Computed values

## tetragonal Sc2CdO4 (P-42m, No. 111)
MS2 results
calculated bandgap: 2.85 eV

## wurtzite beryllium sulphide
HSE06 results
calculated bandgap: 4.62 eV
experiment: BeS (F-43m): band gap = 5.5 eV

## hexagonal Zr3Ta2HfN6 (P-6m2, No. 187), with the lattice vectors of HfTa2Nb3N6
r2SCAN results
calculated bandgap: 0.00 eV

## monoclinic Hg2Cd4S3Te3 (Cm, No. 8)
SCAN results
remark: doubtful: the gap is so narrow that the bands may be crossed or inverted
calculated bandgap: 0.03 eV